{"formula": "Zr2NiAu3Al2", "sg": "P3m1", "xc": "MACE-MPA-0 (machine-learned potential)", "formation energy [eV/atom]": -0.58}
{"formula": "Ag3Cu4", "sg": "I4/mmm", "xc": "LDA", "remark": "doubtful: it includes the strain energy of another functional's geometry", "formation energy [eV/atom]": 0.08}
{"formula": "TaIrZn2", "sg": "F-43m", "xc": "r²SCAN", "formation energy [eV/atom]": -0.33}
{"formula": "MgAg2SnTe3Se", "sg": "Cm", "xc": "SevenNet-l3i5 (machine-learned potential)", "formation energy [eV/atom]": -0.37}
{"formula": "Ru6Pt", "sg": "R-3m", "xc": "SevenNet-l3i5 (machine-learned potential)", "formation energy [eV/atom]": 0.09}
{"formula": "Ta2Te3", "sg": "P2_1/m", "xc": "PET-OMat-S (machine-learned potential)", "remark": "doubtful: it relaxed to a cell whose proportions differ from the given one's by over 8%", "formation energy [eV/atom]": -0.31}
{"formula": "TiVNi2Ge4", "sg": "I4/mmm", "xc": "PBEsol", "formation energy [eV/atom]": -0.29}
{"formula": "Hf3GeO8", "sg": "P2", "xc": "PBEsol", "formation energy [eV/atom]": -3.15}